{"formula": "tetragonal Zn₂GePbP₄", "sg": "I-4", "xc": "SevenNet-0 (machine-learned potential)", "elastic stiffness constant C44 [GPa]": 22.57, "Poisson's ratio (Hill)": 0.358, "longitudinal sound velocity vl (polycrystalline) [km s⁻¹]": 4.031, "vt (polycrystal) [km s⁻¹]": 1.893, "elastic-constant Debye temperature TD [K]": 223.3}
{"formula": "BaAg2AlTe4", "sg": "I-42m", "xc": "PET-MAD-S 1.6 (machine-learned potential)", "elastic stiffness constant C44 [GPa]": 10.41, "Poisson's ratio (Hill)": 0.329, "longitudinal sound velocity vl (polycrystalline) [km s⁻¹]": 3.057, "vt (polycrystal) [km s⁻¹]": 1.544, "elastic-constant Debye temperature TD [K]": 162.6}